Simulation summary

Within r2SCAN, the Zr-Pd-Al compound Zr6Pd16Al7 (Fm-3m) is found to have a Vzz at the Zr nucleus of 5.51 ×10²¹ V/m², an asymmetry parameter η of the Zr EFG tensor of 0.00, a size of the Zr NMR quadrupolar coupling CQ of 23.5 MHz and a frequency of the uppermost Zr NQR line of 7.04 MHz.
Hf2Au6In (C2/m) was studied in r2SCAN, where its volume-specific absorption cross-section σ_abs/V of a small sphere in H₂O (400–700 nm) equals 14 μm²/μm³ and its volume-specific absorption cross-section σ_abs/V of a small sphere in H₂O (700–1350 nm) equals 4.6 μm²/μm³.